Simulation summary

| compound | system | theory | remark | site-to-site variation (1σ) in the Ga 2p core-level shift across the 42 sites where the atom in question is Ga [eV] |
|---|---|---|---|---|
| amorphous indium gallium oxide with an atomic In:Ga ratio of 1:5 | metal with a share of the trapped electrons at an O vacancy holding one H (charge -1; with two electrons trapped on metals) | LAK ΔSCF on r2SCAN geometries | not checked against measurements; a learned potential made the glass; some sites may ionize in a larger cell; some sites aren't minima in HSE06; some sites include a lasting rearrangement of the glass; most sites are probably less stable than at charge +1 | 0.31 |